Within r²SCAN, TaWSi4 [P4/nmm] is found to have an energy above competing phases of 38 meV/atom and a states at Fermi level of 0.18 per eV per atom. Ta2V4O9 [P-3c1] was studied in r²SCAN+U, where its energy above competing phases equals -9 meV/atom. Ag2Ni3Mn3FePd(PO4)6 [C2] was studied in r²SCAN+U, where its energy above competing phases equals 23 meV/atom. Ag6Zn2Si [Imm2] was studied in r²SCAN, where its energy above competing phases equals 64 meV/atom and its states at Fermi level equals 0.24 per eV per atom.